Compound & Case & Functional & Surface energy [J m⁻²] \\
\hline
double perovskite O$_{6}$SbSr$_{2}$Y(010) slab & film thickness 5.9 Å & r²SCAN & 1.31 \\